DFT results

compound  symmetry  system  functional  result
ordered Ga0.75Al0.25As0.5Sb0.5 (010) surface  Cm  8.4-Å-thick slab  r2SCAN  mean NN distance 2.494 Å; vertical distance between the film's topmost and bottommost nuclei 7.211 Å; min. internuclear distance 2.428 Å
Zr2AuGe2  P4/mbm  Zr-site Ti, 1-in-12 replacement  PET-MAD-S 1.6 (machine-learned potential)  ΔE_sub 0.7 eV